First-principles data

zircon LuVO₄ | GGA-PBEsol | m_e* 1.09 mₑ